First-principles data

rhombohedral MgZr2C in R-3m was studied in HSE06, where its density of states within about 0.2 eV of the Fermi level equals 0.317 states/eV per atom and its mean Fermi velocity equals 4.403 10⁵ m/s.

Within TM, hexagonal Ru3Ni in P-6m2 is found to have a density of states within about 0.2 eV of the Fermi level of 0.956 states/eV per atom and a mean Fermi velocity of 4.051 10⁵ m/s.